a dielectric-dependent hybrid+SOC run on NaTa0.25Sb0.75O3/K0.5Ag0.5TaO3 on NaTa0.25Sb0.75O3(001) finished: hole barrier from NaTa₀.₂₅Sb₀.₇₅O₃ into K₀.₅Ag₀.₅TaO₃ = -1.302 eV, calculated bandgap of NaTa₀.₂₅Sb₀.₇₅O₃ = 4.698 eV, calculated bandgap of K₀.₅Ag₀.₅TaO₃ = 3.259 eV
r2SCAN+rVV10 run on Cr(100) (Im3̄m) covered by LaBi(100) (Fm3̄m) finished: interface separation energy = 1.58 J m-2, minimum distance across the interface d_min = 2.77 Å, contact potential difference (CPD) = 0.01 eV
r2SCAN with hybrid band edges run on amorphous HfTiO4 on GaP (remark: a learned potential made the glass; this method failed its lab check) finished: conduction band offset (CBO, HfTiO₄ relative to GaP) = 0.524 eV, valence band offset (VBO, hole barrier) = 2.368 eV
r2SCAN+rVV10 with HSE06 band edges run on P63/mmc Pt2B(0001) on Cmcm SnSe(010) (remark: this method failed a lab check: a barrier's change between two metals on one substrate) finished: electron barrier height = 0.09 eV, hole barrier height = 0.40 eV
r2SCAN with HSE06 band edges run on Ho/3C-SiC(001) stack (remark: this method failed its lab check; 4f levels left out) finished: electron barrier height = 0.35 eV, hole barrier height = 1.87 eV
r²SCAN run on Ag₃In/Ge(111) stack finished: interfacial energy = 0.59 J m-2
r²SCAN run on largely disordered Ba3Al on amorphous ZrO2 with 2 O/nm² between them (remark: a learned potential made the glass) finished: vacuum work function of the electrode cleaved from the insulator = 2.590 eV, unrelaxed work of adhesion = 3.488 J m-2
r²SCAN run on HfNi₂Si₂/c-BN(110) stack finished: interfacial energy = 3.17 J m-2
r2SCAN+rVV10 run on Sr₃P₄(100) (Fdd2) covered by Nb₂AlC(0001) (P6₃/mmc) (remark: this method failed a lab check: work of separation) finished: interface separation energy = 2.69 J m-2
r2SCAN+rVV10 run on BaO₂(001) (I4/mmm) covered by CuMnAs(001) (P4/nmm) finished: minimum distance across the interface d_min = 2.02 Å, interface dipole = -0.15 eV
r²SCAN run on LaSi on Si(001), with segregated Y finished: interfacial energy = 0.28 J m-2
r2SCAN+rVV10 with HSE06 band edges run on P42/mnm ZnF2(100) on P42/nmc HfO2(001) finished: hole barrier from ZnF₂ into HfO₂ = -1.43 eV, electron barrier from HfO₂ into ZnF₂ = -1.58 eV
r2SCAN+rVV10 run on YbHg(111) (Pm3̄m) covered by Ta₂AlC(0001) (P6₃/mmc) finished: interface separation energy = 2.82 J m-2, minimum distance across the interface d_min = 2.93 Å, contact potential difference (CPD) = 1.61 eV
r2SCAN+rVV10 with dielectric-dependent hybrid r2SCAN band edges run on I-42d AgAlTe2(101) on I-42d CdSnAs2(101), fit 2 (remark: this method missed its lab check) finished: hole barrier from AgAlTe₂ into CdSnAs₂ = -0.74 eV, electron barrier from CdSnAs₂ into AgAlTe₂ = 1.36 eV
r²SCAN run on Re/diamond(111) stack finished: interfacial energy = 3.71 J m-2
r²SCAN run on Ga3Cu on amorphous Al2O3 (remark: a learned potential made the glass; this method failed a lab check: effective work function on HfO₂) finished: effective metal work function = 3.860 eV
r2SCAN+rVV10 run on ZnFe₂O₄(100) (Fd3̄m) covered by LaSF(001) (P4/nmm) finished: interface separation energy = 2.23 J m-2, minimum distance across the interface d_min = 2.19 Å, interface dipole = -1.08 eV
r2SCAN+rVV10 with HSE06 band edges run on WSi₂(001) (I4/mmm) on top of GeTe(100) (Fm3̄m) (remark: this method failed a lab check: a barrier's change between two metals on one substrate) finished: electron barrier height = 0.33 eV, hole barrier height = -0.04 eV
r2SCAN with HSE06 band edges run on crystalline HfTaN₂–a-ZrO₂ interface (remark: a learned potential made the glass; doubtful) finished: hole barrier height = 3.782 eV
r2SCAN+rVV10 with HSE06 band edges run on TaSi₂(101̄0) (P6₄22) on top of CsPbF₃(110) (Pm3̄m) (remark: this method failed a lab check: a barrier's change between two metals on one substrate) finished: hole barrier height = 1.90 eV
r2SCAN+rVV10 run on Ir(001) coating on α-cristobalite-type SiO₂(111) finished: interlayer distance at the interface = 1.83 Å
r²SCAN run on crystalline MoZrC₂–a-ZrO₂ interface, with 4.5 O/nm² at the interface (remark: a learned potential made the glass; this method failed its lab check) finished: effective metal work function = 3.850 eV
r²SCAN run on V₃Si/Si(001) stack finished: interfacial energy = 1.24 J m-2
r2SCAN+rVV10 run on RbErO₂(101̄4) (R3̄m) covered by AlSb(110) (F4̄3m) finished: interface separation energy = 0.68 J m-2, minimum distance across the interface d_min = 1.76 Å, interface dipole = 2.29 eV